Calculated properties

compound	symmetry	system	functional	N(E) within ~0.2 eV of E_F [states/eV per atom]
(100) Ga3Rh surface	P42/mnm	16.2 Å thick layer	N12	0.337